Task: estimate the r²SCAN+rVV10 result for P42/nmc-phase Hf0.5Zr0.5O2 (tetragonal) (+1% biaxial strain relative to the polar phase's (001) plane, lowest-energy orientation for this phase, one Hf16Zr16O64 SQS cell).
Answer: Z*(Hf), mean 5.29 e, Z*(Zr), mean 5.36 e and Z*(O), mean -2.66 e